First-principles data

Al on the Ga site in orthorhombic perovskite GaO$_{3}$Y (1 of 8 replaced) was studied in PBEsol, where its substitution energy equals -2.97 eV. As substituting for Se in HfSeH2 (space group R3m) (1 in 16) was studied in PET-OMat-S (machine-learned potential), where its substitution energy equals 1.33 eV. Within PET-MAD-S 1.6 (machine-learned potential), Cd on the Al site (site 3 of 4) in Al$_{9}$TaTi$_{2}$ (space group P$\bar{1}$) (1 of 18 replaced) is found to have a substitution energy of 1.39 eV. Within PBEsol, Al on the Co site in CoFe$_{6}$Pt (space group Pmmm) (1 of 4 replaced) is found to have a substitution energy of -0.44 eV. Al on the In site (site 2 of 5) in GaIn$_{5}$Se$_{6}$ (space group P3m1) (1 of 20 replaced) was studied in LDA (remark: doubtful: it includes the strain energy of another functional's geometry), where its substitution energy equals -0.48 eV. Zr on the Ta site (next to 8 Co and 4 Ru) in Co$_{3}$Ru$_{3}$Ta$_{2}$ (space group P$\bar{4}$m2) (1 of 8 replaced) was studied in r2SCAN+rVV10, where its substitution energy equals 0.36 eV. Cd on the Ga site in Ga$_{4}$Pd$_{4}$Y$_{3}$ (space group C2/m) (1 of 12 replaced) was studied in PBEsol, where its substitution energy equals 0.88 eV. Al on the B site in B$_{2}$GdRu$_{3}$ (space group P6/mmm) (1 of 12 replaced) was studied in r²SCAN, where its substitution energy equals 1.03 eV.